Computed values

* O vacancy with added 2 F near the interface of SiO2 on Si(001) (model 3), distance from interface 1 into the Si: 0.3 Å: r²SCAN (remark: one site in one model; includes a wider rearrangement of the stack; not checked against measurements) binding energy (positive if bound) relative to 2 separate atoms of interstitial F 8.1 Å into the Si (Fermi level at the VBM of Si) 3.50 eV, binding energy (positive if bound) relative to 2 separate atoms of interstitial F 8.1 Å into the Si (Fermi level at mid-gap of Si) 4.26 eV, binding energy (positive if bound) relative to 2 separate atoms of interstitial F 8.1 Å into the Si (Fermi level at the CBM of Si) 4.62 eV